Calculated properties

PdPt3S4 (Cmmm) | r2SCAN+rVV10 | volumetric mass density: 9.20 g/cm3 | signed distance to the hull of all other phases (positive above): 6 meV per atom | cohesive energy E$_{c}$: 4.89 eV per atom